First-principles data

Rb2V6O13 (C2/m)
functional: PBE+U
lattice constant a: 15.91 Å
lattice constant b: 3.895 Å
lattice constant c: 9.073 Å
β of the conventional cell: 100.4 °

Zn2NCl (P3m1)
functional: PBE+D3(BJ)
lattice constant a: 3.444 Å
lattice constant c: 6.467 Å
density: 4.506 g/cm³
mean distance to the nearest neighbour: 2.055 Å
shortest distance from Cl to its first shell of neighbours: 2.444 Å
longest distance from Cl to its first shell of neighbours: 2.444 Å

Ge2SSe (Pmn21)
functional: r²SCAN+rVV10
lattice constant a: 3.705 Å
lattice constant b: 10.79 Å
lattice constant c: 4.500 Å
density: 4.730 g/cm³
mean distance to the nearest neighbour: 2.479 Å

BaSrHfTiO6 (Pmmm)
functional: PBE
lattice constant a: 4.109 Å
lattice constant b: 5.764 Å
lattice constant c: 5.767 Å
density: 6.654 g/cm³
mean distance to the nearest neighbour: 2.183 Å
shortest distance from Ti to its first shell of neighbours: 1.982 Å